DFT results

[r2SCAN+rVV10] C4H4CdN6S4 [C2/c]: Cd 4d PDOS per atom integrated over occupied states = 10, VBM-referenced center of mass of the occupied Cd 4d partial DOS = -7.77 eV, C 2p PDOS per atom integrated over occupied states = 2.1, VBM-referenced center of mass of the occupied C 2p partial DOS = -6.04 eV, N 2p PDOS per atom integrated over occupied states = 3.7, VBM-referenced center of mass of the occupied N 2p partial DOS = -5.34 eV
[r2SCAN+rVV10] CsK2InCl6 [R3]: mh* (ab plane) = 18 m₀, mh* along c = 15 m₀
[DFT-r2SCAN] Mg3RhIn [Cmcm]: unscreened Drude plasma energy = 4.43 eV, lowest bare plasma energy over all polarisations = 3.60 eV, lowest plasmon energy = 12.30 eV, plasmonic quality factor −ε1/ε2 at 633 nm = 0.41, total solar absorptance of an opaque surface = 37 %, visible light transmission (VLT) through a 10 nm film = 28 %
[r2SCAN+rVV10] Cs2LiGaP2 [Ibam]: DOS effective mass m*_DOS (holes) = 2.5 m₀, Nv at 300 K = 9.8e+19 cm^-3, valence-band separation Ev1 − Ev2 = 0.10 eV
[DFT-r2SCAN] Sc2Zr [R32]: mean Zr spin magnetic moment including the spin polarization it induces = 0.23 μ_B
[DFT-r2SCAN] Co3Ir [Pnma]: iridium site moment = 0.56 μ_B
[r2SCAN shifted to the HSE06 gap] KTlSeO3 [P-3m1]: long-wavelength refractive index = 1.89, high-frequency dielectric constant ε∞ = 3.56, 589 nm refractive index = 1.94, long-wavelength birefringence = 0.019, birefringence Δn at 589 nm = 0.009, constringence = 25
[DFT-r2SCAN] CaMgSn [Pnma]: DOS(EF) (with SOC) = 0.05 per eV per atom